WTa4C5 (R-3m) by r2SCAN => worst-axis resistivity scaling figure of merit ρ0 × λ 9.05 ×10⁻¹⁶ Ω m²
RhNiLa2Si4 (Amm2) by r2SCAN => worst-axis resistivity scaling figure of merit ρ0 × λ 32.2 ×10⁻¹⁶ Ω m², transport spin polarization Pt 38 %